cadmium(II) telluride (CdTe), (100) slab / r2SCAN / surface formation energy: 0.35 J/m^2